a mean-field microkinetic model on r2SCAN+rVV10//rev-vdW-DF2 (worse than guessing on published processes) run on thermal ALD cycle [RhCl(PF3)2]2/purge/O2/purge/CH3OH/purge for Rh growth on Rh(111), doses: 10 Pa for 2 s then 100 Pa for 10 s then 100 Pa for 10 s, with 5 s purges (remark: this model missed its lab check; the slab's lower magnetic state isn't used; no growth of Rh, with solid Rh2O3 favoured; that may be false, as this functional puts deposition too far uphill) finished: net Rh growth per cycle (200 °C) = 0.00 atoms/nm², net Rh growth per cycle (400 °C) = 0.00 atoms/nm²